Computed values

Q: What does r²SCAN give for a (01-12) slab of BaAl2Sb2O7 (R32, no. 155)?
A: The γ_surf is 0.87 J/m².

Task: estimate the r²SCAN result for the (212) surface of Ti7RuAl24 (P4/mmm).
Answer: γ_surf 1.76 J/m²

Task: estimate the r²SCAN result for the (103) surface of CdIn2SnP4 (I-42m).
Answer: γ_surf 0.75 J/m²

Task: estimate the r²SCAN result for a (10-14) slab of Ta6Zn7 (R-3m, no. 166).
Answer: γ_surf 2.45 J/m²

Task: estimate the r²SCAN+rVV10 result for a (1 0 1) slab of kesterite Ag2ZnGeSe4.
Answer: γ_surf 0.46 J/m²

Q: What does r²SCAN give for the (121) surface of CdGaBO4 (Pnma)?
A: The γ_surf is 1.09 J/m².

Q: What does PBEsol give for the (116) surface of MgPd2Ag (I4/mmm)?
A: The γ_surf is 1.51 J/m².

Task: estimate the r²SCAN result for the (102) surface of Cd2SiTe4 (I-4).
Answer: γ_surf 0.37 J/m²

Q: What does r²SCAN+rVV10 give for a (1 0 -1) slab of ordered NiGe0.5Si0.5 (P21/m, no. 11) (non-spin-polarized)?
A: The γ_surf is 1.94 J/m².

Q: What does r²SCAN give for the (20-23) surface of Ni2HfSb (P63/mmc) (no spin)?
A: The γ_surf is 1.75 J/m².

Task: estimate the r²SCAN result for a (1 0 0) slab of Ba5P2O2 (Ima2, no. 46).
Answer: γ_surf 0.50 J/m²

Task: estimate the r²SCAN result for a (1 1 -2) slab of Sn2OF5 (C2/m, no. 12).
Answer: γ_surf 0.46 J/m²

Task: estimate the r²SCAN result for a (2 1 0) slab of G-phase Mg6Ni16Si7 (non-spin-polarized).
Answer: γ_surf 2.05 J/m²

Q: What does r²SCAN give for a (0001) slab of DyZnPO (R-3m, no. 166)?
A: The γ_surf is 0.54 J/m².

Task: estimate the r²SCAN result for a (0 1 0) slab of Fe2Co13 (C2/m, no. 12).
Answer: γ_surf 2.49 J/m²

Task: estimate the r²SCAN result for a (0 0 1) slab of Ag2CdSiTe3S (Cm, no. 8) (remark: may be polar).
Answer: γ_surf 0.62 J/m²

Q: What does r²SCAN give for a (1 1 2) slab of Ca4Ti4O11 (P1, no. 1)?
A: The γ_surf is 1.15 J/m².

Task: estimate the PBEsol result for a (11-22) slab of Ta5N6 (P63/mcm, no. 193).
Answer: γ_surf 2.34 J/m²

Task: estimate the r²SCAN+rVV10 result for the (001) surface of Ba3SrRu2O9 (C2/c) (remark: may be polar).
Answer: γ_surf 1.27 J/m²

Task: estimate the r²SCAN+U result for a (1 0 0) slab of orthorhombic calcium zirconium oxide (Pnma, no. 62).
Answer: γ_surf 1.31 J/m²

Task: estimate the r²SCAN+rVV10 result for a (0 1 1) slab of Ag3SnTe3 (P21/c, no. 14) (remark: perhaps lowered by a distortion).
Answer: γ_surf 0.20 J/m²

Task: estimate the r²SCAN result for a (10-11) slab of four-layer hexagonal barium ruthenate.
Answer: γ_surf 1.11 J/m²

Q: What does r²SCAN give for a (1 0 2) slab of La3Ni3Si7 (Amm2, no. 38) (non-spin-polarized)?
A: The γ_surf is 1.37 J/m².

Q: What does r²SCAN give for the (110) surface of W7Mo24Pt (Fm-3m)?
A: The γ_surf is 3.05 J/m².

Task: estimate the r²SCAN+rVV10 result for a (0 0 1) slab of TiMoTc (Cmcm, no. 63).
Answer: γ_surf 3.24 J/m²

Task: estimate the r²SCAN result for a (1 1 0) slab of Ta2WRu (Fm-3m, no. 225).
Answer: γ_surf 3.13 J/m²

Task: estimate the r²SCAN+rVV10 result for a (10-10) slab of La5Pb3 (P63/mcm, no. 193).
Answer: γ_surf 0.94 J/m²

Task: estimate the r²SCAN result for the (001) surface of LiZnAs (P4/nmm).
Answer: γ_surf 0.35 J/m²

Task: estimate the r²SCAN+rVV10 result for a (1 0 -2) slab of RbCuTe2 (P21/c, no. 14).
Answer: γ_surf 0.31 J/m²

Q: What does r²SCAN give for a (3 1 0) slab of Mo3Ni (Pm-3n, no. 223) (non-spin-polarized)?
A: The γ_surf is 3.05 J/m².

Task: estimate the r²SCAN result for a (10-10) slab of Sr2Mg12Pt7 (P-6, no. 174).
Answer: γ_surf 0.96 J/m²

Task: estimate the r²SCAN result for a (1 3 1) slab of ZrGa2-type TiAl2.
Answer: γ_surf 1.62 J/m²